DFT results

Crystal, Case, Theory, Remark, Result
uncovered (110) face of molybdenum, "F atom (bonded to C; one of 3 alike) of intact adsorbed CF3COOH, coverage 0.89 per nm²", RPBE ΔSCF on r2SCAN+rVV10 geometries, not checked against measurements, F 1s binding energy shift relative to F bonded to C in gas-phase CF3COOH (work function of the adsorbate-free surface added) -2.29 eV
"fluorine interstitial defect in a-Ga-Zn-O, Ga/Zn = 1/1", "at a site where it rests at charge -1 as a fluoride ion, with F bonded to Zn at 1.97 Å, Zn at 2.08 Å, Zn at 2.25 Å, Fermi level at the conduction band minimum, against ½F2", DD-PBE0, a learned potential made the glass; not checked against measurements; one site in one model, defect formation energy E^f[X^q] for q = -1 -3.83 eV